{"formula": "strontianite (SrCO3)", "sg": "Pnma", "xc": "rSCAN", "conduction-band effective mass [mₑ]": 1.00}
{"formula": "valentinite (Sb2O3)", "xc": "PBEsol", "hole eff. mass (directional harmonic avg.) [mₑ]": 0.845}
{"formula": "ZrPdS4", "sg": "P2/m", "xc": "GW (G0W0 from PBE)", "theoretical direct band gap [eV]": 1.073}
{"formula": "Ge3Si", "sg": "R3m", "case": "-3% biaxial strain in the (10-10) plane", "xc": "PW91", "strain energy [meV atom⁻¹]": 21.20, "direction-averaged in-plane stress σ_ip (positive for tension) [GPa]": -5.119}